## ordered Ta0.5Nb2.5W(100) surface (No. 139), 4.6 Å thick layer
r2SCAN results
average DOS within approximately ±0.2 eV of the Fermi level: 1.376 states/eV per atom

## AlGa2CuSr(100) surface (No. 119), 6.3 Å thick layer
HSE06 results
remark: doubtful
average DOS within approximately ±0.2 eV of the Fermi level: 0.381 states/eV per atom

## AlGa2Ca(001) surface (No. 62), 5.6 Å thick layer
WC results
average DOS within approximately ±0.2 eV of the Fermi level: 0.378 states/eV per atom

## ZrReSe4 (C2/m), sheet, 1 layer
LDA results
remark: doubtful: the cells may differ in a second way, such as a distortion that only some of them made, so their differences needn't come from the stated change
average DOS within approximately ±0.2 eV of the Fermi level: 0.509 states/eV per atom

## Pt2Ti, thin (010)-oriented layer, approx. thickness 8 Å, Ni instead of the outermost Pt
PBEsol results
average DOS within approximately ±0.2 eV of the Fermi level: 1.204 states/eV per atom
spin polarisation near the Fermi level: 8.89 %
maximum site-projected spin moment: 0.543 μ_B

## SrAg5In (I-4m2), (100) surface, 10.8 Å film
HSE06 results
remark: doubtful
average DOS within approximately ±0.2 eV of the Fermi level: 0.275 states/eV per atom

## AuPdLaGe2(100) surface (No. 129), 6.6 Å thick layer
r2SCAN results
average DOS within approximately ±0.2 eV of the Fermi level: 0.637 states/eV per atom

## SnNi5(100) surface (No. 65), 7.3 Å thick layer
PBEsol results
average DOS within approximately ±0.2 eV of the Fermi level: 1.478 states/eV per atom
spin polarisation near the Fermi level: -33.97 %
maximum site-projected spin moment: 0.247 μ_B

## Zr2AuAg (P4mm), (110) surface, 7.4 Å film
r2SCAN results
average DOS within approximately ±0.2 eV of the Fermi level: 0.821 states/eV per atom

## Al3Ag4 (No. 12)
HSE06 results
average DOS within approximately ±0.2 eV of the Fermi level: 0.253 states/eV per atom

## InPdBa(001) surface (No. 12), 17.1 Å thick layer
PBEsol results
average DOS within approximately ±0.2 eV of the Fermi level: 0.657 states/eV per atom

## PdMgF4, thin (010)-oriented layer, thickness ≈ 13 Å, indexed as {110} in the underlying tetragonal cell, Cl substituted for the outermost F
r2SCAN results
average DOS within approximately ±0.2 eV of the Fermi level: 0.616 states/eV per atom

## Hf3Mn2Ag (P4/mmm), (110) surface, 8.8 Å film
r2SCAN results
average DOS within approximately ±0.2 eV of the Fermi level: 0.792 states/eV per atom
spin polarisation near the Fermi level: -45.02 %
maximum site-projected spin moment: 2.950 μ_B

## PdTa(100) surface (No. 129), 8.2 Å thick layer
MS1 results
average DOS within approximately ±0.2 eV of the Fermi level: 1.075 states/eV per atom

## ordered Hf0.5Zr0.5Ag(110) surface (No. 99), 12.1 Å thick layer
v2-sregTM results
average DOS within approximately ±0.2 eV of the Fermi level: 0.691 states/eV per atom

## ZnAuNi2(100) surface (No. 59), 4.2 Å thick layer
PBEsol results
average DOS within approximately ±0.2 eV of the Fermi level: 1.460 states/eV per atom

## La2Sr(10-11) surface (No. 164), 9.3 Å thick layer
HSE06 results
average DOS within approximately ±0.2 eV of the Fermi level: 1.300 states/eV per atom

## Ni2Ti3Zr2(010) surface (No. 12), 9.7 Å thick layer
r2SCAN results
average DOS within approximately ±0.2 eV of the Fermi level: 1.180 states/eV per atom

## NbMo (Fd-3m)
HSE06 results
average DOS within approximately ±0.2 eV of the Fermi level: 0.558 states/eV per atom
average Fermi velocity: 8.592 10⁵ m/s

## Ti3Te4, thin (110)-oriented layer, approx. thickness 7 Å, S instead of the outermost Te
TASK results
average DOS within approximately ±0.2 eV of the Fermi level: 0.287 states/eV per atom
spin polarisation near the Fermi level: 100 %
maximum site-projected spin moment: 1.310 μ_B

## CuNi2Co (No. 166)
BEEF-vdW results
average DOS within approximately ±0.2 eV of the Fermi level: 1.076 states/eV per atom
average Fermi velocity: 3.110 10⁵ m/s
spin polarisation near the Fermi level: -69.12 %
maximum site-projected spin moment: 1.700 μ_B

## MoZn3 (Pm-3m), (111) surface, 11.0 Å film
r2SCAN results
average DOS within approximately ±0.2 eV of the Fermi level: 0.517 states/eV per atom

## ZnFe8(100) surface (No. 139), 8.4 Å thick layer
r2SCAN results
average DOS within approximately ±0.2 eV of the Fermi level: 0.649 states/eV per atom
spin polarisation near the Fermi level: -58.43 %
maximum site-projected spin moment: 3.187 μ_B

## Bi3AsSe2(010) surface (No. 15), 6.9 Å thick layer
r2SCAN results
remark: doubtful
average DOS within approximately ±0.2 eV of the Fermi level: 0.377 states/eV per atom

## Cr2MoNbC2(110) surface (No. 99), 6.5 Å thick layer
r2SCAN results
average DOS within approximately ±0.2 eV of the Fermi level: 0.641 states/eV per atom

## AgAu4Pd4(100) surface (No. 139), 4.2 Å thick layer
HSE06 results
remark: doubtful
average DOS within approximately ±0.2 eV of the Fermi level: 0.406 states/eV per atom

## Al6RuSi2(10-10) surface (No. 189), 11.7 Å thick layer
r2SCAN results
average DOS within approximately ±0.2 eV of the Fermi level: 0.198 states/eV per atom

## Sc6SiSe5, thin (010)-oriented layer, approximately 12 Å thick, {110} in cubic notation, with yttrium replacing the outermost scandium
HSE06 results
average DOS within approximately ±0.2 eV of the Fermi level: 0.433 states/eV per atom

## Ru3Cr(0001) surface (No. 194), 6.3 Å thick layer
r2SCAN results
remark: doubtful
average DOS within approximately ±0.2 eV of the Fermi level: 0.930 states/eV per atom
spin polarisation near the Fermi level: -5.25 %
maximum site-projected spin moment: 3.231 μ_B

## Sc2YN(11-20) surface (No. 166), 9.7 Å thick layer
r2SCAN+D3(BJ)+SOC results
average DOS within approximately ±0.2 eV of the Fermi level: 1.002 states/eV per atom

## MoRh3Al2 (P4/mmm)
r2SCAN-L results
average DOS within approximately ±0.2 eV of the Fermi level: 0.397 states/eV per atom

## ScYSe2(11-20) surface (No. 160), 5.7 Å thick layer
PBEsol results
average DOS within approximately ±0.2 eV of the Fermi level: 0.668 states/eV per atom